At the transition-state theory on rev-vdW-DF2//r2SCAN+rVV10 level, the reaction Hf(NMe2)4 → Hf(NMe2)3* + NMe2* (Hf(NMe2)4 = tetrakis(dimethylamido)hafnium) at a full inhibitor layer of aniline (bound by aniline → C6H6N* + ½ H2; 2.7 per nm²) on clean W(110) surface (1.48 nm² periodic slab, gas held at 10 Pa) (remark: not checked against measurements; the inhibitors move aside, over an unknown barrier; the product can fall back, so it assumes a further step that takes 1 s; with estimated vibrations) shows a log10 of the net rate per site in s⁻¹ at 150 °C, ignoring competing reactions of -19.1, a log10 of the net rate per site in s⁻¹ at 250 °C, ignoring competing reactions of -17.8 and a log10 of the net rate per site in s⁻¹ at 350 °C, ignoring competing reactions of -18.0.
According to transition-state theory on rev-vdW-DF2//r2SCAN+rVV10, the reaction Ru(acac)2(CO)2 → Ru(acac)(CO)2* + acac* (Ru(acac)2(CO)2 = bis(acetylacetonato)dicarbonylruthenium) on clean TiN (100) facet (1.78 nm² periodic slab, gas held at 10 Pa) (remark: this method missed its lab check on sticking probabilities; from a constrained structure, not a true saddle; the adsorbed molecule has a nearly broken bond; with estimated vibrations) has a lg(k/s⁻¹) for the reaction starting from the adsorbed state, 250 °C of -21.1.
According to transition-state theory on rev-vdW-DF2//r2SCAN+rVV10, Co(CO)3(NO) adsorbed on amorphous SiO2 with 4.1 OH per nm² (1.45 nm² cell) (remark: not checked against measurements; one patch of a glass that a learned potential made; the slab has a lower form) has a 150 °C rate constant for desorption as the intact molecule, as log10(k/s⁻¹) of 12.0.
According to HSE06-D3(BJ)//r2SCAN+rVV10, an inhibitor layer of (dimethylamino)dimethyl(octyl)silane (bound by SiMe2(nOct)(NMe2) + H* → SiC10H23* + C2H7N) on a-HfO2 (6.7 OH/nm²) (cell footprint 1.19 nm²) (remark: r2SCAN+rVV10 missed its lab check on layers' densities and losses; one patch of a glass that a learned potential made; sensitive to the site; this layer may not form) has a θ_sat, until sites run out or further molecules gain over 1.0 eV less than the first of 1.7 molecules per nm².
At the r2SCAN+rVV10 level, the reaction Ru(tmm)(CO)3 → Ru(CO)3* + tmm* (Ru(tmm)(CO)3 = tricarbonyl(trimethylenemethane)ruthenium) at a full inhibitor layer of p-toluidine (bound by toluidine → C7H8N* + ½ H2; 4.0 per nm²) on clean Cu(111) surface (cell footprint 1.48 nm²) (remark: not checked against measurements; a surface atom is drawn up, over an unknown barrier; from a constrained structure, not a true saddle; its electronic state is in doubt) shows a saddle-point energy relative to the isolated reactants of 3.67 eV, an E_TS − E_IS, with the adsorbed state as initial state (IS) of 4.10 eV and a TS energy on the inhibited surface relative to that on the uninhibited surface, each at its best site of 4.21 eV.
According to transition-state theory on r2SCAN+rVV10, the reaction Ru(tmm)(CO)3 → Ru(tmm)(CO)2* + CO* (Ru(tmm)(CO)3 = tricarbonyl(trimethylenemethane)ruthenium) at a full inhibitor layer of pinacolborane (bound by HBpin → BC6H12O2* + ½ H2; 2.5 per nm²), less one molecule per cell, on clean Ru(0001) surface (1.57 nm² periodic slab, gas held at 10 Pa) (remark: not checked against measurements; from a constrained structure, not a true saddle; the product can fall back, so it assumes a further step that takes 1 s; with estimated vibrations) has a log10 of the net rate per site in s⁻¹ at 150 °C, ignoring competing reactions of 1.4, a log10 of the net rate per site in s⁻¹ at 250 °C, ignoring competing reactions of 1.2 and a log10 of the net rate per site in s⁻¹ at 350 °C, ignoring competing reactions of 1.0.